Computed values

Task: estimate the HSE06 with spin–orbit coupling result for holes in ordered Mg0.75Cd0.25Te in P-4m2.
Answer: Seebeck coefficient S at T = 900 K and doping concentration 1e+18 cm⁻³ 669 μV K⁻¹, Seebeck coefficient S at T = 900 K and doping concentration 1e+19 cm⁻³ 471 μV K⁻¹, Seebeck coefficient S at T = 900 K and doping concentration 1e+20 cm⁻³ 277 μV K⁻¹ and Seebeck coefficient S at T = 900 K and doping concentration 1e+21 cm⁻³ 114 μV K⁻¹

Task: estimate the r²SCAN with spin–orbit coupling result for BaCaMgAsP in Cmc21 (remark: The undoped crystal's own electrons and holes change the coefficient by 10 μV/K or more up to 10¹⁸ per cm³ at 900 K, and the second set's often at heavier doping and lower temperature too. Those values hang on the gap, and on giving electrons and holes the same relaxation time. r2SCAN usually makes a gap too narrow. HSE06 gives these bands a gap of 1.29 eV).
Answer: Seebeck tensor component Saa at 600 K without doping -736 μV K⁻¹, Seebeck tensor component Saa at 900 K without doping -529 μV K⁻¹, Seebeck coefficient along b at zero doping and T = 600 K -388 μV K⁻¹, Seebeck coefficient along b at zero doping and T = 900 K -286 μV K⁻¹, undoped c-axis Seebeck coefficient at 600 K 526 μV K⁻¹ and undoped c-axis Seebeck coefficient at 900 K 351 μV K⁻¹

Q: What does DFT (r2SCAN) give for ternesite (calcium sulfosilicate)?
A: The root-mean-square displacement of Ca along one axis at 298 K is 0.087 Å, the root-mean-square displacement of Si along one axis at 298 K is 0.072 Å, the root-mean-square displacement of S along one axis at 298 K is 0.103 Å and the root-mean-square displacement of O along one axis at 298 K is 0.111 Å.

Task: estimate the HSE06 with spin–orbit coupling result for holes in Rb2PtTe2 in Immm.
Answer: Seebeck coefficient S at room temperature and doping concentration 1e+18 cm⁻³ 542 μV K⁻¹, Seebeck coefficient S at room temperature and doping concentration 1e+19 cm⁻³ 345 μV K⁻¹, Seebeck coefficient S at room temperature and doping concentration 1e+20 cm⁻³ 164 μV K⁻¹ and Seebeck coefficient S at room temperature and doping concentration 1e+21 cm⁻³ 76 μV K⁻¹